Calculated properties

[LAK on r2SCAN geometries] a-InGaZnO4 (cooling rate 270 K/ps), Zn atom (bonded to 4 O; 3.60 Å from the defect) at interstitial H (charge -1; as a hydroxyl; nearest metals In at 2.5 Å, In at 2.5 Å, In at 2.8 Å, Zn at 2.8 Å and In at 3.0 Å) (remark: such values missed their lab check; a learned potential made the glass; metals trap two of the electrons, and in HSE06 such forms are almost never as stable as charge +1): ⁶⁷Zn C_Q = 21.9 MHz
[LAK on r2SCAN geometries] a-In-Zn-O (cation ratio In:Zn = 1:3), Zn atom (bonded to 4 O at 1.93 to 2.06 Å), pristine structure from quench run 2 (remark: such values missed their lab check; a learned potential made the glass): ⁶⁷Zn C_Q = 12.9 MHz
[HSE06 on r2SCAN geometries] non-crystalline In–Ga–Zn oxide with [In]:[Ga]:[Zn] = 1:1:2, Zn atom (bonded to 4 O at 1.89 to 1.99 Å), pristine structure from quench run 5 (remark: such values missed their lab check; a learned potential made the glass): ⁶⁷Zn C_Q = 18.6 MHz
[DFT-r2SCAN] a-In-Zn-O (cation ratio In:Zn = 1:5), Zn atom (bonded to 3 O and 1 H; to 4 O without the defect; 1.67 Å from the defect) at interstitial H (charge -1; as H on metal; nearest metals Zn at 1.7 Å, Zn at 1.7 Å, In at 2.7 Å, In at 3.0 Å and Zn at 3.0 Å) (remark: such values missed their lab check; a learned potential made the glass; usually not the lowest form at this charge): ⁶⁷Zn C_Q = 13.8 MHz, EFG asymmetry parameter η = 0.78